Computed values

## gaseous RhF(CO)3, name: tricarbonylfluororhodium
ωB97M-V//ωB97X-D3(BJ) results
carbon 2p content of the orbital containing the added electron in the relaxed negative ion: 37 %
rhodium 4d content of the orbital containing the added electron in the relaxed negative ion: 25 %
oxygen 2p content of the orbital containing the added electron in the relaxed negative ion: 15 %
carbon 2s content of the orbital containing the added electron in the relaxed negative ion: 10 %
fluorine 2p content of the orbital containing the added electron in the relaxed negative ion: 6 %
residual weight of the relaxed anion's extra-electron orbital after projecting out the occupied free-atom shells: 7 %

## gaseous AlBr3(py), name: tribromo(pyridine)aluminium
ωB97M-V//ωB97X-D3(BJ) results
carbon 2p content of the orbital containing the added electron in the relaxed negative ion: 74 %
nitrogen 2p content of the orbital containing the added electron in the relaxed negative ion: 22 %
RMS orbital radius of the additional electron in the relaxed negative ion: 2.0 angstrom

## gaseous acnac, name: the neutral radical of the 4-methylamino-3-penten-2-onato ligand
ωB97M-V//ωB97X-D3(BJ) results
carbon 2p content of the orbital containing the added electron in the relaxed negative ion: 51 %
nitrogen 2p content of the orbital containing the added electron in the relaxed negative ion: 26 %
oxygen 2p content of the orbital containing the added electron in the relaxed negative ion: 19 %
RMS orbital radius of the additional electron in the relaxed negative ion: 2.0 angstrom

## gaseous AlBr3(C2H4), name: tribromo(ethylene)aluminium
ωB97M-V//ωB97X-D3(BJ) results
carbon 2p content of the orbital containing the added electron in the relaxed negative ion: 83 %
bromine 4p content of the orbital containing the added electron in the relaxed negative ion: 5 %
RMS orbital radius of the additional electron in the relaxed negative ion: 1.8 angstrom

## gaseous ZnCl2(CO), name: carbonyldichlorozinc
ωB97M-V//ωB97X-D3(BJ) results
carbon 2p content of the orbital containing the added electron in the relaxed negative ion: 56 %
oxygen 2p content of the orbital containing the added electron in the relaxed negative ion: 24 %
chlorine 3p content of the orbital containing the added electron in the relaxed negative ion: 6 %
zinc 4s content of the orbital containing the added electron in the relaxed negative ion: 5 %
residual weight of the relaxed anion's extra-electron orbital after projecting out the occupied free-atom shells: 7 %
RMS orbital radius of the additional electron in the relaxed negative ion: 1.8 angstrom

## gaseous PdMe2, name: dimethylpalladium
ωB97M-V//ωB97X-D3(BJ) results
carbon 2p content of the orbital containing the added electron in the relaxed negative ion: 41 %
palladium 4d content of the orbital containing the added electron in the relaxed negative ion: 36 %
palladium 5s content of the orbital containing the added electron in the relaxed negative ion: 12 %
residual weight of the relaxed anion's extra-electron orbital after projecting out the occupied free-atom shells: 8 %
RMS orbital radius of the additional electron in the relaxed negative ion: 1.7 angstrom

## gaseous Pd(CO)2, name: dicarbonylpalladium
ωB97M-V//ωB97X-D3(BJ) results
carbon 2p content of the orbital containing the added electron in the relaxed negative ion: 64 %
oxygen 2p content of the orbital containing the added electron in the relaxed negative ion: 21 %
residual weight of the relaxed anion's extra-electron orbital after projecting out the occupied free-atom shells: 15 %
RMS orbital radius of the additional electron in the relaxed negative ion: 2.6 angstrom

## gaseous BF3(NCMe), name: (acetonitrile)trifluoroboron
ωB97M-V//ωB97X-D3(BJ) results
carbon 2p content of the orbital containing the added electron in the relaxed negative ion: 38 %
nitrogen 2p content of the orbital containing the added electron in the relaxed negative ion: 33 %
carbon 2s content of the orbital containing the added electron in the relaxed negative ion: 11 %
hydrogen 1s content of the orbital containing the added electron in the relaxed negative ion: 5 %
residual weight of the relaxed anion's extra-electron orbital after projecting out the occupied free-atom shells: 9 %
RMS orbital radius of the additional electron in the relaxed negative ion: 1.7 angstrom

## gaseous RhMe(CO)4, name: tetracarbonyl(methyl)rhodium
ωB97M-V//ωB97X-D3(BJ) results
remark: the ion is at best metastable
carbon 2p content of the orbital containing the added electron in the relaxed negative ion: 51 %
oxygen 2p content of the orbital containing the added electron in the relaxed negative ion: 20 %
rhodium 4d content of the orbital containing the added electron in the relaxed negative ion: 16 %
carbon 2s content of the orbital containing the added electron in the relaxed negative ion: 9 %
residual weight of the relaxed anion's extra-electron orbital after projecting out the occupied free-atom shells: 4 %
RMS orbital radius of the additional electron in the relaxed negative ion: 2.2 angstrom

## gaseous BCl3(py), name: trichloro(pyridine)boron
ωB97M-V//ωB97X-D3(BJ) results
carbon 2p content of the orbital containing the added electron in the relaxed negative ion: 74 %
nitrogen 2p content of the orbital containing the added electron in the relaxed negative ion: 21 %
RMS orbital radius of the additional electron in the relaxed negative ion: 2.0 angstrom

## gaseous Cu(acac)(CO), name: (acetylacetonato)(carbonyl)copper
ωB97M-V//ωB97X-D3(BJ) results
remark: the ion is at best metastable
carbon 2p content of the orbital containing the added electron in the relaxed negative ion: 61 %
oxygen 2p content of the orbital containing the added electron in the relaxed negative ion: 21 %
residual weight of the relaxed anion's extra-electron orbital after projecting out the occupied free-atom shells: 12 %
RMS orbital radius of the additional electron in the relaxed negative ion: 1.9 angstrom

## gaseous IrCp2, name: bis(cyclopentadienyl)iridium
ωB97M-V//ωB97X-D3(BJ) results
carbon 2p content of the orbital containing the added electron in the relaxed negative ion: 49 %
iridium 5d content of the orbital containing the added electron in the relaxed negative ion: 43 %
RMS orbital radius of the additional electron in the relaxed negative ion: 2.1 angstrom

## gaseous Fe(C4H6)(CO), name: (butadiene)(carbonyl)iron
ωB97M-V//ωB97X-D3(BJ) results
carbon 2p content of the orbital containing the added electron in the relaxed negative ion: 65 %
iron 4s content of the orbital containing the added electron in the relaxed negative ion: 16 %
iron 3d content of the orbital containing the added electron in the relaxed negative ion: 9 %
residual weight of the relaxed anion's extra-electron orbital after projecting out the occupied free-atom shells: 5 %
RMS orbital radius of the additional electron in the relaxed negative ion: 2.1 angstrom

## gaseous Pt(CO)2(PH3), name: dicarbonyl(phosphine)platinum
ωB97M-V//ωB97X-D3(BJ) results
carbon 2p content of the orbital containing the added electron in the relaxed negative ion: 51 %
oxygen 2p content of the orbital containing the added electron in the relaxed negative ion: 18 %
phosphorus 3p content of the orbital containing the added electron in the relaxed negative ion: 7 %
hydrogen 1s content of the orbital containing the added electron in the relaxed negative ion: 6 %
residual weight of the relaxed anion's extra-electron orbital after projecting out the occupied free-atom shells: 18 %
RMS orbital radius of the additional electron in the relaxed negative ion: 2.5 angstrom

## gaseous ZrCl3(acac), name: (acetylacetonato)trichlorozirconium
ωB97M-V//ωB97X-D3(BJ) results
carbon 2p content of the orbital containing the added electron in the relaxed negative ion: 64 %
oxygen 2p content of the orbital containing the added electron in the relaxed negative ion: 14 %
zirconium 4d content of the orbital containing the added electron in the relaxed negative ion: 8 %
hydrogen 1s content of the orbital containing the added electron in the relaxed negative ion: 8 %
RMS orbital radius of the additional electron in the relaxed negative ion: 2.2 angstrom

## gaseous CF3COMe, name: 1,1,1-trifluoroacetone
ωB97M-V//ωB97X-D3(BJ) results
carbon 2p content of the orbital containing the added electron in the relaxed negative ion: 46 %
oxygen 2p content of the orbital containing the added electron in the relaxed negative ion: 33 %
hydrogen 1s content of the orbital containing the added electron in the relaxed negative ion: 6 %
fluorine 2p content of the orbital containing the added electron in the relaxed negative ion: 5 %
residual weight of the relaxed anion's extra-electron orbital after projecting out the occupied free-atom shells: 7 %
RMS orbital radius of the additional electron in the relaxed negative ion: 1.6 angstrom